Computed values

compound & space group & case & method & remark & result \\
\hline
Ga6S3Se2Te & P3m1 & Si_Ga (site 5 of 6), 16.7% Si doping & HSE06+D3(BJ) & - & calculated maximum bandgap in the neighbourhood of the Fermi energy 1.274 eV; calculated energy gap between occupied and unoccupied states 0.000 eV \\
Mn3Al2B2 & Cmmm & (100) surface, 5.7 Å film & mTASK & doubtful: the cells may differ in a second way, such as a distortion that only some of them made, so their differences needn't come from the stated change & magnetic moment per atom 1.31 μB/atom \\